First-principles data

r²SCAN on r²SCAN+rVV10 geometries gives a free-standing (001) film of 6 cation layers cut from polar orthorhombic (Pca21) HfO2 (polar axis c, 1×2 cell, with 2 × (OH⁻ added on the positive face and H⁺ added on the negative face), doped with 2 Sc for Hf and 1 O vacancy per 52 Å² cell, dopants in the outermost cation layer at the polarization's negative face) (remark: not checked against measurements) a solution energy (taking up bixbyite Sc2O3 and giving off monoclinic HfO2) of -0.284 eV per Sc.